First-principles data

We ran r2SCAN on iron(III) tantalate (space group Cm) and found that its compression modulus is 92 GPa.
We ran r2SCAN+rVV10 on ZnGaSi2P4 (space group C2) and found that its calculated E_gap is 1.1 eV.
We ran r2SCAN on HgSiI2F6 (space group P-1) and found that its heat of formation is -2.2 eV atom⁻¹.
When CuAu2GeP2 (space group R-3m) is calculated with r2SCAN+rVV10, the mass density is 8.17 g/cm^3, the E_hull (compound itself excluded from the hull) is 187 meV atom⁻¹, the atomization energy per atom is 3.77 eV atom⁻¹ and the density of states at the Fermi level is 0.17 per eV per atom.
We ran r2SCAN on the (104) facet of Fe5Co2Al7 intermetallic (space group P2/m) and found that its E_vac − E_F is 4.7 eV.
When Nb6Mn6ZnGaSi4 (space group P3) is calculated with r2SCAN, the net magnetization is 1.0 μB per atom.
We ran r2SCAN on C15 HfFe2 and found that its shear elastic modulus is 97 GPa and its E is 241 GPa.
When CuSiP2 (space group I-42d) is calculated with r2SCAN, the net magnetization is 0.0 μB per atom.
When Sn2VO6 (space group P21/c) is calculated with r2SCAN+U+rVV10 (remark: the magnetic order is undecided), the net magnetization is 0.1 μB per atom.
When Mo3Fe2SiC (space group Fd-3m) (along: 1 0 0) is calculated with r2SCAN, the theoretical tensile strength along a cube axis is 33.6 GPa and the critical strain at the ideal tensile strength is 16 %.
When Sr2Be3Sc2SiO10 (space group R3m) is calculated with DD-r2SCANH with spin-orbit coupling, the excess of the smallest direct bandgap over the fundamental bandgap at the DD-r2SCANH level is 0.02 eV.
We ran r2SCAN on Sc3O4 (scandium oxide) (space group P2/c) and found that its heat of formation is -3.5 eV atom⁻¹.
We ran r2SCAN on ZnHfMoO6 (zinc hafnium molybdenum oxide) (space group P2/c) and found that its heat of formation is -2.6 eV atom⁻¹.
We ran r2SCAN on Gd2RuO5 (gadolinium ruthenium oxide) (space group C2/m) (remark: the magnetic order is undecided) and found that its maximum local magnetic moment is 6.87 μB, its magnetisation μ_0M is 0.27 T and its energy by which FM order is favored over the best competing order is -7 meV per magnetic atom.
When CoScZrO5 (space group P21/c) is calculated with r2SCAN+U, the average volume per atom is 11 A^3/atom.
When NiCu3Au4 intermetallic (space group P4/mmm) is calculated with r2SCAN, the calculated E_gap is 0.0 eV.
When LuAg3Br6 (lutetium silver bromide) (space group P2_1/c) is calculated with r2SCAN+rVV10, the mass density is 6.18 g/cm^3, the E_hull (compound itself excluded from the hull) is 34 meV atom⁻¹ and the atomization energy per atom is 3.35 eV atom⁻¹.
When TaIrSi (tantalum iridium silicide) (space group Pnma) is calculated with r2SCAN, the mass density is 15.15 g/cm^3, the E_hull (compound itself excluded from the hull) is -172 meV atom⁻¹, the atomization energy per atom is 7.43 eV atom⁻¹ and the density of states at the Fermi level is 0.17 per eV per atom.
We ran r2SCAN on ZrV2O5 (zirconium vanadium oxide) (space group Cmcm) and found that its average volume per atom is 12 A^3/atom.
We ran r2SCAN on Ba2LaRuNb4O15 (space group P4/mbm) and found that its compression modulus is 167 GPa.
We ran r2SCAN+rVV10 on Ni3Co6S8 (space group R3m) and found that its net magnetization is 0.0 μB per atom.
When YMo4Fe8 (space group I4/mmm) is calculated with r2SCAN, the net magnetization is 1.4 μB per atom.
When Sb2SiS6 (space group C2) is calculated with r2SCAN+rVV10, the mass density is 3.23 g/cm^3, the E_hull (compound itself excluded from the hull) is 19 meV atom⁻¹ and the atomization energy per atom is 3.62 eV atom⁻¹.
We ran r2SCAN on the (10-12) facet of WFe2 intermetallic (space group P6_3/mmc) and found that its γ_surf is 2.9 J m⁻².